Calculated properties

According to r²SCAN, Mn2GeS4 [#82] has a formation energy of -0.80 eV per atom.
According to r²SCAN, Ba3SiTe5 [#33] has a formation energy of -1.43 eV per atom.